r2SCAN+rVV10 gives wurtzite ZnO containing 25 at.% calcium relative to total cations ((0001) film at 0% biaxial strain, one quasi-random Zn36Ca12O48 cell) a σ_∥ (mean in-plane stress, tensile positive) of 0.1 GPa.

r2SCAN+rVV10 predicts that wurtzite AlN with Zn on 16.7% of the cation sites and Hf on 16.7% of the cation sites ((0001) film at +3% biaxial strain, one quasi-random Al32Zn8Hf8N48 cell) has a σ_∥ (mean in-plane stress, tensile positive) of 9.2 GPa.

r2SCAN+rVV10 predicts that P42/nmc tetragonal HfO₂, Sc on 6.25% of cation sites, compensating O vacancies on 1.56% of O sites (clamped to the polar phase's (111) plane at -2% biaxial strain, in its own lowest orientation, one quasi-random Hf30Sc2O63 cell) (remark: the tetragonal cell is distorted, and is tetragonal only on average) has a σ_∥ (mean in-plane stress, tensile positive) of -0.3 GPa.